triclinic PbSnCu$_{8}$Pt$_{6}$ [P$\bar{1}$, triclinic] by vdW-DF-cx (remark: doubtful: it includes the strain energy of another functional's geometry) → energy of mixing from Pt3Cu4Sn and Pt3Cu4Pb in the C2/m structure 1.189 meV/atom